DFT results

Crystal	Space group	Case	Functional	Remark	Result	experiment
YScCl6	R3	two-dimensional (2D) nanosheet, thickness of 2 layers	HSE06 hybrid DFT	-	calculated min. direct gap 5.715 eV	-
ordered Cs0.5Na0.5F	R-3m	-	DFT (PBE)	-	bulk modulus 28 GPa	-
thiospinel LiTi2S4	-	-	AM05	doubtful	electronic density of states near the Fermi level (within about 0.4 eV) 0.489 states/eV per atom; largest local magnetic moment (spin contribution) 0.000 Bohr magnetons	-
HfTaSi(010) surface	Ima2	slab thickness = 6.3 Å	DFT (PBEsol)	-	average nearest-neighbor distance 2.590 angstrom; slab thickness d between the centres of the outermost atoms 4.968 angstrom; smallest interatomic separation 2.463 angstrom	-
Hf2CoNiPt2Si4	Cm	-	DFT (PBE)	doubtful: it includes the strain energy of another functional's geometry	energy relative to the composition-weighted average of Hf2CoNi3Si4 and Hf2CoPt3Si4 in their Cm forms -7.004 meV per atom	-
TaSTe	R3m	two-dimensional (2D) nanosheet, thickness of 5 layers	PBE+D3(BJ)	doubtful	work function 4.15 eV	-
HfTaCN	R3m	(11-20) surface, 6.3 Å film	DFT (PBEsol)	-	electronic density of states near the Fermi level (within about 0.2 eV) 0.396 states/eV per atom	-
Ti2Cu12AlNi	Fmm2	-	EAM (force field)	-	vt (polycrystal) 1.821 km/s; elastic-constant Debye temperature TD 259.3 K	-
Zn3GeO4(11-20) surface	R3m	slab thickness = 8.5 Å	PBEsol+D3(BJ)	doubtful: it includes the strain energy of another functional's geometry	surface energy 0.91 J m⁻²	-
AgCuAl	R3m	-	PET-MAD-S 1.6 (machine-learned potential)	-	cell volume per atom 14.7 A^3/atom	-
diamond-cubic Ge(001) surface	Fd-3m	H-terminated 7.1 Å slab	DFT-LDA	-	calculated min. direct gap 1.510 eV	-
HfSSe	C2/m	two-dimensional (2D) nanosheet, thickness of 2 layers	HSE06@PBE	-	E_vac − E_CBM 4.84 eV	-
Sr2CaO3	P-3m1	N-on-O substitution (N_O) (next to 3 Ca and 3 Sr), -2.4% (0001) biaxial strain ({111} of the parent cubic lattice), 8.33% N-doped	DFT (PBE)	doubtful	largest local magnetic moment (spin contribution) 0.514 Bohr magnetons	-
ordered Hf0.5Ti0.5N(11-20) surface	P-6m2	slab thickness = 6.1 Å	PET-OMAD-S (machine-learned potential)	-	surface energy 2.58 J m⁻²	-
ScHO2	Cmc2_1	two-dimensional (2D) nanosheet, thickness of 2 layers	LAK	-	calculated band-gap energy 4.78 eV	-
B20 MnSi(001) surface	-	slab thickness = 4.4 Å	DFT-LDA	-	electronic density of states near the Fermi level (within about 0.2 eV) 0.780 states/eV per atom; electron spin polarization in an energy window around EF -22.90 %; largest local magnetic moment (spin contribution) 2.391 Bohr magnetons	-
Mg2VBr6	P-31m	Mn-on-Mg substitution (Mn_Mg), sublattice concentration 1/6	PET-OMat-S (machine-learned potential)	-	substitution energy E_sub 2.00 eV	-
Al6PN5	Cm	-	r2SCAN meta-GGA	doubtful: it includes the strain energy of another functional's geometry	E_form -1.28 eV atom⁻¹	-
zinc-blende GaBi	-	-	DFT (PBEsol)	-	electronic density of states near the Fermi level (within about 0.2 eV) 0.097 states/eV per atom	-
WSeTe	-	sheet, under +1.2% of biaxial strain in its plane	r²SCAN+rVV10	doubtful	valence band maximum below the vacuum level 5.55 eV	-
GaTe	R3m	two-dimensional (2D) nanosheet, thickness of 4 layers	HSE06@PBE	doubtful	valence band maximum below the vacuum level 4.85 eV	GaTe (C2/m): ionisation energy = 4.95 eV
Mo3ReS8	Pmm2	-	GFN1-xTB (tight binding)	doubtful: it relaxed to a cell whose proportions differ from the given one's by over 8%	electronic density of states near the Fermi level (within about 0.4 eV) 0.280 states/eV per atom	-
BiSbSeTe2	-	two-dimensional (2D) nanosheet	DFT (PBE)	doubtful	E_vac − E_CBM 4.36 eV	-
MoSi2-type Hf2Cu	I4/mmm	(100) surface, 4.7 Å film	DFT (PBEsol)	-	electronic density of states near the Fermi level (within about 0.2 eV) 1.486 states/eV per atom	-